formula, space group, system, theory, result
Fe4Ga3Ge, P4/mmm, -, PBEsol, elastic constant C13 154.2 GPa; elastic constant C33 285.1 GPa; elastic constant C44 115.5 GPa; largest spin moment on one atom 0.729 μB; Poisson's ratio (Hill average) 0.297; longitudinal speed of sound in a polycrystal 5.989 km/s
MnCo2Al, Fm-3m, -, LDA, density of states within about 0.2 eV of the Fermi level 0.527 states/eV per atom; mean Fermi velocity 1.497 10⁵ m/s; spin polarisation near the Fermi level 87.48 %; largest spin moment on one atom 2.518 μB
SO3, P21/c, "+2% strain along the [001] axis, no transverse cell relaxation", r²SCAN+D3(BJ), "hole mass (harmonic mean over directions) 3.851 m_e; energy relative to the unstrained cell -0.246 meV/atom; uniaxial stress, positive in tension 0.454 GPa"
W4CuAgGa2, Pm, biaxially strained by -1.5% in the (001) plane, HSE06, calculated band gap 0.00 eV
LuGeSi, Cmcm, -, PBEsol, elastic Debye temperature 345.4 K
CoNiP, P4/nmm, -, HSE06, density of states within about 0.2 eV of the Fermi level 0.070 states/eV per atom
RbAgPtF6, P312, -, PET-MAD-S 1.6 (machine-learned potential), energy of formation -1.91 eV/atom
Al2PbZrO6, R3, -, GW (G₀W₀@r²SCAN), calculated band gap 5.06 eV
La5ScP6, C2/m, -, r²SCAN, volume 26.4 Å³/atom
Pb2TcO4, I4/mmm, -, MACE-MPA-0 (machine-learned potential), energy of formation -1.28 eV/atom
Pb2Cd3SeTe4, Immm, -, r²SCAN, lattice constant a 4.353 Å; lattice constant b 6.306 Å; lattice constant c 21.72 Å; density 7.468 g/cm³; mean distance to the nearest neighbour 3.008 Å
Ti6Nb3FeRu2, Cmmm, -4.5% axial strain in the [100] direction, PBEsol, volume 15.2 Å³/atom